Computed values

PMe3 adsorbed on hydroxylated α-Al2O3(0001), with 15.3 bridging OH per nm², coverage 0.73 per nm², intact by ωB97M-V//r2SCAN+rVV10 (remark: not checked against measurements) -> energy of adsorption, negative when adsorption is favorable -0.61 eV
beta-silicon nitride, Si-site Al paired with a N-site vacancy (Al<sub>Si</sub>–V<sub>N</sub>), charge -1, spin 1/2, on the N site with 3 Si at a mean 1.73 Å, about Cs symmetry, nucleus: N with 3 Si at 1.74 to 1.78 Å, 1.78 Å from the atom with the most spin by HSE -> a<sub>iso</sub>(¹⁴N) 9.83 MHz, b(¹⁴N) in A∥ = a + 2b 0.82 MHz, quadrupolar coupling constant C<sub>Q</sub> for nitrogen-14 -2.44 MHz, asymmetry parameter of the electric-field-gradient (EFG) tensor 0.05, integrated spin magnetization in the atom's Voronoi volume 0.015 electrons, s-orbital spin population in the atom's PAW sphere 0.003 electrons
clean W(110), reaction Hf(NMe2)4 → C8H23HfN4* + H* (by C-H scission; Hf(NMe2)4 = tetrakis(dimethylamido)hafnium) at a full inhibitor layer of butanoic acid (bound by nPrCOOH → C4H7O* + O* + ½ H2; 4.0 per nm²), less one molecule per cell,, 1.48 nm² surface unit cell, gas-phase pressure of 10 Pa by transition-state theory on rev-vdW-DF2//r2SCAN+rVV10 (remark: not checked against measurements; with estimated vibrations) -> Arrhenius activation energy at 250 °C, relative to the adsorbed state 0.27 eV, decadic logarithm of the rate coefficient in s⁻¹ for reaction out of the adsorbed state at 250 °C 5.9, common logarithm of the rate coefficient for the reverse process (per second) at 250 °C 7.2, log10 of the reactive sticking coefficient at 250 °C -3.8
GePtSr (P2<sub>1</sub>3, No. 198), at the r2SCAN equilibrium geometry by r2SCAN + Boltzmann transport with a constant mean free path (remark: this method missed its lab check) -> apparent carrier concentration from the magnitude of the mean Hall coefficient at 295 K 0.557 ×10²² cm⁻³, 295 K Hall mobility per nm of MFP 2.71 cm2/V·s
gas-phase dissociation Htriaz → (CH3)2CHNHNNC(CH3)2 + H, parent molecule: 1,3-diisopropyltriazene by B2GP-PLYP-D3(BJ)//ωB97X-D3(BJ) (remark: not checked against measurements) -> bond strength (BDE, 0 K) 3.28 eV
low-density a-InGaZnO<sub>4</sub> (ρ = 5.24 g/cm³), In atom (with a share of the trapped electrons; neighbours O at 2.12, 2.15 and 2.23 Å; nearest metal Ga at 2.72 Å; 3.9 Å from the defect) at an O vacancy holding one H (charge -1; as H on metal; the missing O was bonded to 2 In and 1 Ga; nearest metals Ga at 1.8 Å, In at 2.2 Å, In at 2.5 Å, Ga at 3.2 Å and In at 3.5 Å) by HSE06 on r2SCAN geometries (remark: such values missed their lab check, which had only other elements; a learned potential made the glass; metals trap two of the electrons, and in HSE06 such forms are almost never as stable as charge +1; includes a lasting rearrangement of the glass) -> C_Q(¹¹⁵In) -328 MHz, EFG tensor asymmetry 0.71
wurtzite beryllium oxide (P6<sub>3</sub>mc, No. 186), Be-site Ga (Ga<sub>Be</sub>), q = +1 by HSE -> Ga–O distance to the 3 nearest O neighbors 1.80 angstrom, Ga–O bond-stretching force constant (3 nearest O neighbours) 17.7 eV/Å², Ga–O distance (4th nearest O atom) 1.81 angstrom, spring constant along the line from gallium to the 4th closest oxygen atom 15.8 eV/Å²
reaction AlH3(N(CH3)3)* → AlH2(N(CH3)3)* + H* on Al-terminated θ-CuAl2(001) precovered with 1.1 acac per nm², 1.83 nm² cell, acac: acetylacetonate by r2SCAN+rVV10//rev-vdW-DF2 (remark: the same calculation in rev-vdW-DF2 missed its lab check on clean surfaces' barriers; the clean surface's cell may differ in width) -> coverage-induced shift of the transition-state energy from its clean-surface value, both relative to the gas phase 0.02 eV
the reaction CH2NCH* → CH2NC* + H* on N-terminated ε-TaN(10-11) by r2SCAN+rVV10//rev-vdW-DF2 (remark: not checked against measurements) -> energy of reaction with all species adsorbed separately 0.31 eV
amorphous Ga-Zn-O with Ga:Zn = 1:5, Ga atom (bonded to 4 O; 3.73 Å from the defect) at interstitial H (charge -1; as a hydroxyl; nearest metals Ga at 2.4 Å, Zn at 2.5 Å, Zn at 2.5 Å, Zn at 2.6 Å and Zn at 3.0 Å) by LAK on r2SCAN geometries (remark: such values missed their lab check; a learned potential made the glass; it may ionize in a larger cell; metals trap two of the electrons, and in HSE06 such forms are almost never as stable as charge +1; includes a lasting rearrangement of the glass) -> gallium-71 quadrupolar coupling C_Q -19.2 MHz
wurtzite-phase Al<sub>0.67</sub>Sc<sub>0.33</sub>N (0001) layer between two grounded Ti-terminated TiN (111) contacts, 8 cation planes thick, ordered alloy with zigzag chains of the rarer cation, rock-salt TiN strained to fit the film, abrupt single-domain model, with 1 N added for each outermost cation at its top interface, at the bottom electrode by LDA on r2SCAN+rVV10 geometries (remark: the same calculation in r2SCAN+rVV10 missed its lab check; the electrode is strained by up to 5.6%; an electrode reconstructed; includes any change in the interface's bonding) -> ferroelectric modulation of the electron barrier height (polarisation away from minus towards the electrode) -0.83 eV
NH adsorbed on a (110) molybdenum surface already carrying 7.1 NH per square nanometer, simulation cell of 1.12 nm² in the surface plane by rev-vdW-DF2 (remark: the layer rearranges into a higher form than its reference, and a lower one may exist; the layer has a lower arrangement that the search missed; the search may have missed a lower arrangement of the layer) -> q<sub>Bader</sub>(ads) -0.93 e, change in surface work function after adsorption -0.11 eV, wavenumber of the stiffest harmonic adsorbate mode 3345 cm⁻¹
gas-phase TS connecting the reactants Al(CH<sub>3</sub>)<sub>3</sub> and Si(OCH<sub>3</sub>)(OSiH<sub>3</sub>)<sub>3</sub> with the products Al(CH<sub>3</sub>O)(CH<sub>3</sub>)<sub>2</sub> and Si(CH<sub>3</sub>)(OSiH<sub>3</sub>)<sub>3</sub>, singlet path; second reactant: a molecular model of a methoxy group; surface modeled: silica by ωB97X-D3(BJ) -> length of the forming Si–C bond 2.04 angstrom, MBO(Si···C) for the bond being formed 0.82
Si(100)-(2×1), with one H on each dimer atom, etch step (*Si)2(*SiH)SiCl + HF(g) → (*Si)2SiClF + *SiH2 (HF breaking the Si-Si dimer bond), 1.18 nm² cell by HSE06-D3(BJ)//r2SCAN+rVV10 with a ωB97M-V cluster correction (remark: not checked against measurements) -> energy change on adsorption of the intact reactant (negative if bound) -0.29 eV, product energy minus the sum of the isolated reactant energies -1.37 eV
Ru(CH<sub>3</sub>C(CH<sub>2</sub>)CH<sub>3</sub>)Cl<sub>3</sub> adsorbate on the Al-terminated RuAl(100) slab by rev-vdW-DF2 -> minimum adsorbate–surface Ru–Al distance 2.45 angstrom, minimum adsorbate–surface Cl–Al distance 2.25 angstrom, maximum Ru-C bond length within the adsorbate 2.23 angstrom, largest C-C bond length inside the adsorbate 1.52 angstrom, maximum Ru-Cl bond length within the adsorbate 2.67 angstrom
O<sub>2</sub>(ads) → 2 O(ads) on mixed-terminated (Al/Sc) Al<sub>3</sub>Sc(111) by optB88-vdW//rev-vdW-DF2 (remark: the same calculation in rev-vdW-DF2 missed its lab check; it probably has a faster way to split; the top lies below the separated reactants or products) -> forward barrier E<sub>a</sub>,fwd, referenced to the adsorbed reactant -0.01 eV, transition-state energy referenced to the vapour-phase reactant -3.85 eV
the reaction NHNH* → NHN* + H* on N/Ti-terminated TiN(100) by optB88-vdW//rev-vdW-DF2 (remark: the same calculation in rev-vdW-DF2 missed its lab check) -> forward barrier E<sub>a</sub>,fwd, referenced to the adsorbed reactant 1.57 eV, transition-state energy referenced to the vapour-phase reactant -0.54 eV
chd adsorbed on Ru(0001) precovered with 1.9 C6H6 per nm², 1.59 nm² cell, chd: 1,3-cyclohexadiene by rev-vdW-DF2 -> minimum adsorbate–surface C–Ru distance 2.17 angstrom, largest C-C bond length inside the adsorbate 1.53 angstrom
the gas-phase dissociative electron attachment e⁻ + 1-C4F8 → C2F5 + C2F3⁻, parent molecule: octafluoro-1-butene by PBE0-D3(BJ)//ωB97X-D3(BJ) (remark: not checked against measurements) -> 0 K thermochemical threshold energy 2.24 eV
transition state of the gas-phase ligand exchange Cu(dmap)2 + SiH2Cl2 → Cu(dmap)Cl + SiH2ClOCH(CH2N(CH3)2)(CH3), doublet path; dmap: 1-dimethylamino-2-propoxide by ωB97X-D3(BJ) -> magnitude of the imaginary wavenumber 91 cm⁻¹, Hirshfeld partial charge summed over the first reactant's atoms 0.36 e, sum of atomic spin populations over the first reactant 0.99
the gas-phase dissociative electron attachment e⁻ + AlH(NCO) → AlH + NCO⁻ by B2GP-PLYP-D3(BJ)//ωB97X-D3(BJ) (remark: not checked against measurements) -> 0 K thermochemical threshold energy 0.37 eV
amorphous HfO2 with 6.7 OH per nm², after replacing 5.0 OH per nm² by F, 1.20 nm² cell by r2SCAN+rVV10 (remark: a rebuilt layer, which a real surface needn't reach; from a provisional projection; one patch of a glass that a learned potential made) -> ICOHP(F-Hf), mean for added F bonded to 2 Hf -3.93 eV, ICOBI-derived mean bond order of F–Hf bonds formed by added F having 2 Hf in the first coordination shell 0.40
interstitial H near the interface of monoclinic HfO2(001) on amorphous SiO2, 4.7 Å into the monoclinic HfO2 from interface 1, bonded to 1 O at charge +1, bonded to 3 Hf at charge -1 by TASK (remark: one site in one model; the same calculation in HSE06 missed its lab check) -> +1/-1 transition energy with respect to the valence-band top of monoclinic HfO<sub>2</sub> 3.55 eV
SiO<sub>2</sub> (silica) (P3<sub>1</sub>21, No. 152), alpha-quartz form, [0001] tensile test, cell otherwise relaxed by r²SCAN -> lowest phonon frequency at 30% tensile strain (small-supercell wavevectors, translational modes excluded, negative if imaginary) 2.27 THz, lowest phonon frequency at 42.5% tensile strain (small-supercell wavevectors, translational modes excluded, negative if imaginary) 2.28 THz, lowest phonon frequency at 45% tensile strain (small-supercell wavevectors, translational modes excluded, negative if imaginary) 2.13 THz
native oxide of Co metal (wurtzite CoO(0001) model, 5.7 bridging OH groups per nm²), full inhibitor layer of 3-hexyne (bound by hexyne + H* → C6H11*), in-plane cell area 1.40 nm², areal density of 2.8 molecules/nm² by r2SCAN+rVV10 (remark: this method missed its lab check on layers' densities and losses; this layer may not form) -> layer-averaged reaction energy per molecule -1.96 eV, ΔE<sub>rxn</sub> for re-adsorbing the most weakly bound molecule -1.97 eV
wurtzite gallium nitride, Ga antisite on the N site (Ga<sub>N</sub>), total spin moment of 2 μB in the +2 charge state and 3 μB in the +1 charge state by r²SCAN (remark: such values missed their lab check) -> emission linewidth at 0 K for electron capture by the +2 charge state 0.40 eV
the reaction OCHC(O)O* → CHC(O)O* + O* on Cu(111) by RPBE//rev-vdW-DF2 -> forward barrier E<sub>a</sub>,fwd, referenced to the adsorbed reactant 2.32 eV
amorphous In-Ga-Zn oxide (In:Ga:Zn = 1:3:2), Zn atom (bonded to 4 O; 3.45 Å from the defect) at interstitial H (charge -1; as a hydroxyl; nearest metals Ga at 2.4 Å, In at 2.7 Å, In at 2.8 Å, Ga at 3.1 Å and Zn at 3.4 Å) by r²SCAN (remark: not checked against measurements; a learned potential made the glass; metals trap two of the electrons, and in HSE06 such forms are almost never as stable as charge +1; without the cell's charged background, about 0.2 eV higher per unit of positive charge; with the core hole its sign may differ) -> initial-state Zn 1s core-level binding energy shift relative to the Zn average in the defect-free film -0.08 eV, initial-state Zn 1s core-level binding energy shift relative to the same atom in the defect-free structure 0.23 eV
grain boundary diffusion of Zn along the Σ5 (210)[001] symmetric tilt grain boundary in fcc Al by RPBE (remark: the same calculation in r2SCAN missed its lab check) -> diffusion barrier of the Zn_AlV_Al pair along [001] 0.41 eV, diffusion barrier of the Zn_AlV_Al pair along [1-20] 0.43 eV, E<sub>m</sub>(Zn_i) along [001], interstitial or interstitialcy 0.39 eV, E<sub>m</sub>(Zn_i) along [1-20], interstitial or interstitialcy 0.64 eV
CsCl-type NiAl(110) / Si-terminated fluorite NiSi2(111) junction, stack order bottom → top, 12:11 coincidence-lattice match, strained by at most 1.8%, twist angle 6° between consecutive crystals' close-packed rows by PBEsol + Landauer transport (remark: the same calculation in r2SCAN missed its lab check on sharp joins of pure metals; an idealized interface) -> RA product 3.16 fΩ m², average electron reflection probability R from the lower NiAl side 78.4 %, ⟨R⟩ from the top NiSi<sub>2</sub> side 62.7 %, area-normalised Landauer conductance, G/A 0.2234 ×10¹⁵ S/m²
•Si≡C_3 centre near the polar-face 4H-SiC/SiO<sub>2</sub> interface, 0.8 Å into the 4H-SiC from interface 1, the Si face, (0001), of 4H-SiC against SiO2, total charge 0, reaction: Si-Cl + H2O → Si-OH + HCl by RPBE (remark: one path at one site in one model; an end point may not be fully relaxed; the path dips below its end; not checked against measurements) -> E<sub>final</sub> − [E(isolated neutral passivated site) + E(H<sub>2</sub>O, gas)] 0.47 eV
wurtzite aluminum nitride (P6<sub>3</sub>mc, No. 186), Al-site vacancy paired with a H interstitial (V<sub>Al</sub>–H<sub>i</sub>), charge -1, spin 1/2, about Cs symmetry, nucleus: Al with 4 N at 1.89 to 1.91 Å, 2.8 Å from the atom with the most spin by HSE -> ²⁷Al C<sub>Q</sub> 2.36 MHz, asymmetry parameter of the electric-field-gradient (EFG) tensor 0.42, integrated spin magnetization in the atom's Voronoi volume -0.002 electrons, PAW-sphere p spin population of the atom -0.002 electrons